First-principles data

ZrNi2B2 (zirconium nickel boride) in I4/mmm, no. 139 | r2SCAN | imaginary part of the dielectric constant due to interband transitions at 3 eV 9.7 | imaginary part of the dielectric constant due to interband transitions at 5 eV 8.6
intermetallic BaAgIn2Ga in I4mm, no. 107 | r2SCAN | imaginary part of the dielectric constant due to interband transitions at 0.5 eV 20 | imaginary part of the dielectric constant due to interband transitions at 0.75 eV 15 | imaginary part of the dielectric constant due to interband transitions at 1 eV 19 | imaginary part of the dielectric constant due to interband transitions at 1.25 eV 25 | imaginary part of the dielectric constant due to interband transitions at 1.5 eV 28 | imaginary part of the dielectric constant due to interband transitions at 2 eV 17
intermetallic CoPt5Zn4 in P4/mmm, no. 123 | r2SCAN | imaginary part of the dielectric constant due to interband transitions at 0.5 eV 62 | imaginary part of the dielectric constant due to interband transitions at 0.75 eV 38 | imaginary part of the dielectric constant due to interband transitions at 1 eV 27 | imaginary part of the dielectric constant due to interband transitions at 1.25 eV 26 | imaginary part of the dielectric constant due to interband transitions at 1.5 eV 21 | imaginary part of the dielectric constant due to interband transitions at 2 eV 16
Ho2CuGe6 (holmium copper germanide) in Amm2, no. 38 | r2SCAN | imaginary part of the dielectric constant due to interband transitions at 0.5 eV 78 | imaginary part of the dielectric constant due to interband transitions at 0.75 eV 74 | imaginary part of the dielectric constant due to interband transitions at 1 eV 53 | imaginary part of the dielectric constant due to interband transitions at 1.25 eV 35 | imaginary part of the dielectric constant due to interband transitions at 1.5 eV 31 | imaginary part of the dielectric constant due to interband transitions at 2 eV 24
Cu6CoO8 in Fm-3m | r²SCAN+U | imaginary part of the dielectric constant due to interband transitions at 0.5 eV 9.7 | imaginary part of the dielectric constant due to interband transitions at 0.75 eV 8.6 | imaginary part of the dielectric constant due to interband transitions at 1 eV 4.2 | imaginary part of the dielectric constant due to interband transitions at 1.25 eV 3.8 | imaginary part of the dielectric constant due to interband transitions at 1.5 eV 3.8 | imaginary part of the dielectric constant due to interband transitions at 2 eV 1.8
TiNbIn in C2/m | r2SCAN | imaginary part of the dielectric constant due to interband transitions at 3 eV 18 | imaginary part of the dielectric constant due to interband transitions at 5 eV 11
ScIrSn in P63/mmc | r2SCAN | imaginary part of the dielectric constant due to interband transitions at 3 eV 13 | imaginary part of the dielectric constant due to interband transitions at 5 eV 9.3
Mg3PtGa3Si2 (magnesium platinum gallium silicide) in P-62m, no. 189 | r2SCAN | imaginary part of the dielectric constant due to interband transitions at 0.5 eV 2.6 | imaginary part of the dielectric constant due to interband transitions at 0.75 eV 11 | imaginary part of the dielectric constant due to interband transitions at 1 eV 23 | imaginary part of the dielectric constant due to interband transitions at 1.25 eV 28 | imaginary part of the dielectric constant due to interband transitions at 1.5 eV 27 | imaginary part of the dielectric constant due to interband transitions at 2 eV 37
Sc3Se2S2 in C2/m | r2SCAN | imaginary part of the dielectric constant due to interband transitions at 0.5 eV 8.4 | imaginary part of the dielectric constant due to interband transitions at 0.75 eV 5.7 | imaginary part of the dielectric constant due to interband transitions at 1 eV 2.5 | imaginary part of the dielectric constant due to interband transitions at 1.25 eV 1.3 | imaginary part of the dielectric constant due to interband transitions at 1.5 eV 1.0 | imaginary part of the dielectric constant due to interband transitions at 2 eV 0.63
intermetallic Sc4Ru2Cu in R-3m, no. 166 | r2SCAN | imaginary part of the dielectric constant due to interband transitions at 0.5 eV 53 | imaginary part of the dielectric constant due to interband transitions at 0.75 eV 49 | imaginary part of the dielectric constant due to interband transitions at 1 eV 43 | imaginary part of the dielectric constant due to interband transitions at 1.25 eV 27 | imaginary part of the dielectric constant due to interband transitions at 1.5 eV 26 | imaginary part of the dielectric constant due to interband transitions at 2 eV 23
intermetallic La3Pt2ZnIn3 in P-62m, no. 189 | r2SCAN | imaginary part of the dielectric constant due to interband transitions at 3 eV 12 | imaginary part of the dielectric constant due to interband transitions at 5 eV 7.2
Tl5Cu14Se10 in C2/m | r2SCAN | imaginary part of the dielectric constant due to interband transitions at 3 eV 9.8 | imaginary part of the dielectric constant due to interband transitions at 5 eV 8.4
intermetallic LaYCuGa in F-43m, no. 216 | r2SCAN | imaginary part of the dielectric constant due to interband transitions at 0.5 eV 33 | imaginary part of the dielectric constant due to interband transitions at 0.75 eV 78 | imaginary part of the dielectric constant due to interband transitions at 1 eV 34 | imaginary part of the dielectric constant due to interband transitions at 1.25 eV 26 | imaginary part of the dielectric constant due to interband transitions at 1.5 eV 24 | imaginary part of the dielectric constant due to interband transitions at 2 eV 16
SrAu4Al8Si (strontium gold aluminum silicide) in P4mm, no. 99 | r2SCAN | imaginary part of the dielectric constant due to interband transitions at 3 eV 18 | imaginary part of the dielectric constant due to interband transitions at 5 eV 7.1
intermetallic Ba3MgZn in Cmcm, no. 63 | r2SCAN | imaginary part of the dielectric constant due to interband transitions at 3 eV 4.8 | imaginary part of the dielectric constant due to interband transitions at 5 eV 2.0
intermetallic La2CuAu4Al3 in P-4m2, no. 115 | r2SCAN | imaginary part of the dielectric constant due to interband transitions at 0.5 eV 97 | imaginary part of the dielectric constant due to interband transitions at 0.75 eV 46 | imaginary part of the dielectric constant due to interband transitions at 1 eV 33 | imaginary part of the dielectric constant due to interband transitions at 1.25 eV 28 | imaginary part of the dielectric constant due to interband transitions at 1.5 eV 21 | imaginary part of the dielectric constant due to interband transitions at 2 eV 15
intermetallic Mg3MnAu4 in P4/mmm, no. 123 | r2SCAN | imaginary part of the dielectric constant due to interband transitions at 3 eV 5.1 | imaginary part of the dielectric constant due to interband transitions at 5 eV 3.2
half-Heusler HoPdBi | r2SCAN | imaginary part of the dielectric constant due to interband transitions at 0.5 eV 7.1 | imaginary part of the dielectric constant due to interband transitions at 0.75 eV 7.5 | imaginary part of the dielectric constant due to interband transitions at 1 eV 7.6 | imaginary part of the dielectric constant due to interband transitions at 1.25 eV 8.7 | imaginary part of the dielectric constant due to interband transitions at 1.5 eV 13 | imaginary part of the dielectric constant due to interband transitions at 2 eV 17
Zr8C3Sb2N3 in P-3m1, no. 164 | r2SCAN | imaginary part of the dielectric constant due to interband transitions at 3 eV 9.7 | imaginary part of the dielectric constant due to interband transitions at 5 eV 8.6
YPd4Sn6 in I-42m | r2SCAN | imaginary part of the dielectric constant due to interband transitions at 3 eV 13 | imaginary part of the dielectric constant due to interband transitions at 5 eV 6.6
intermetallic Nb2Pd3 in I4/mmm, no. 139 | r2SCAN | imaginary part of the dielectric constant due to interband transitions at 0.5 eV 86 | imaginary part of the dielectric constant due to interband transitions at 0.75 eV 75 | imaginary part of the dielectric constant due to interband transitions at 1 eV 69 | imaginary part of the dielectric constant due to interband transitions at 1.25 eV 44 | imaginary part of the dielectric constant due to interband transitions at 1.5 eV 32 | imaginary part of the dielectric constant due to interband transitions at 2 eV 21
Mg2Rh5PdB2 in P4/mbm | r2SCAN | imaginary part of the dielectric constant due to interband transitions at 0.5 eV 46 | imaginary part of the dielectric constant due to interband transitions at 0.75 eV 38 | imaginary part of the dielectric constant due to interband transitions at 1 eV 35 | imaginary part of the dielectric constant due to interband transitions at 1.25 eV 35 | imaginary part of the dielectric constant due to interband transitions at 1.5 eV 30 | imaginary part of the dielectric constant due to interband transitions at 2 eV 23
ScIn2F6 (scandium indium fluoride) in P-1, no. 2 | r2SCAN | imaginary part of the dielectric constant due to interband transitions at 3 eV 0.27 | imaginary part of the dielectric constant due to interband transitions at 5 eV 0.68
tetragonal Pt2MnGa | r2SCAN | imaginary part of the dielectric constant due to interband transitions at 0.5 eV 19 | imaginary part of the dielectric constant due to interband transitions at 0.75 eV 18 | imaginary part of the dielectric constant due to interband transitions at 1 eV 19 | imaginary part of the dielectric constant due to interband transitions at 1.25 eV 18 | imaginary part of the dielectric constant due to interband transitions at 1.5 eV 18 | imaginary part of the dielectric constant due to interband transitions at 2 eV 17
intermetallic RuPdZnAl in F-43m, no. 216 | r2SCAN | imaginary part of the dielectric constant due to interband transitions at 3 eV 10 | imaginary part of the dielectric constant due to interband transitions at 5 eV 4.9
intermetallic Rh5GaAl2 in Pbam, no. 55 | r2SCAN | imaginary part of the dielectric constant due to interband transitions at 0.5 eV 88 | imaginary part of the dielectric constant due to interband transitions at 0.75 eV 70 | imaginary part of the dielectric constant due to interband transitions at 1 eV 49 | imaginary part of the dielectric constant due to interband transitions at 1.25 eV 37 | imaginary part of the dielectric constant due to interband transitions at 1.5 eV 36 | imaginary part of the dielectric constant due to interband transitions at 2 eV 25
Ni5AlSi2 (nickel aluminum silicide) in Pbam, no. 55 | r2SCAN | imaginary part of the dielectric constant due to interband transitions at 3 eV 8.0 | imaginary part of the dielectric constant due to interband transitions at 5 eV 11
Mg2WB6 in P6/mmm | r2SCAN | imaginary part of the dielectric constant due to interband transitions at 0.5 eV 18 | imaginary part of the dielectric constant due to interband transitions at 0.75 eV 13 | imaginary part of the dielectric constant due to interband transitions at 1 eV 3.7 | imaginary part of the dielectric constant due to interband transitions at 1.25 eV 1.7 | imaginary part of the dielectric constant due to interband transitions at 1.5 eV 1.0 | imaginary part of the dielectric constant due to interband transitions at 2 eV 1.1
intermetallic Y2PtIn in P4/mmm, no. 123 | r2SCAN | imaginary part of the dielectric constant due to interband transitions at 0.5 eV 25 | imaginary part of the dielectric constant due to interband transitions at 0.75 eV 33 | imaginary part of the dielectric constant due to interband transitions at 1 eV 29 | imaginary part of the dielectric constant due to interband transitions at 1.25 eV 22 | imaginary part of the dielectric constant due to interband transitions at 1.5 eV 16 | imaginary part of the dielectric constant due to interband transitions at 2 eV 16
PdSi4P4 in P1, no. 1 | r2SCAN | imaginary part of the dielectric constant due to interband transitions at 0.5 eV 5.7 | imaginary part of the dielectric constant due to interband transitions at 0.75 eV 11 | imaginary part of the dielectric constant due to interband transitions at 1 eV 10 | imaginary part of the dielectric constant due to interband transitions at 1.25 eV 8.3 | imaginary part of the dielectric constant due to interband transitions at 1.5 eV 10 | imaginary part of the dielectric constant due to interband transitions at 2 eV 10
Ba2Au3Al4Sn in P-4m2 | r2SCAN | imaginary part of the dielectric constant due to interband transitions at 0.5 eV 77 | imaginary part of the dielectric constant due to interband transitions at 0.75 eV 42 | imaginary part of the dielectric constant due to interband transitions at 1 eV 31 | imaginary part of the dielectric constant due to interband transitions at 1.25 eV 23 | imaginary part of the dielectric constant due to interband transitions at 1.5 eV 21 | imaginary part of the dielectric constant due to interband transitions at 2 eV 17
intermetallic SrLaPt2 in Amm2, no. 38 | r2SCAN | imaginary part of the dielectric constant due to interband transitions at 3 eV 15 | imaginary part of the dielectric constant due to interband transitions at 5 eV 7.3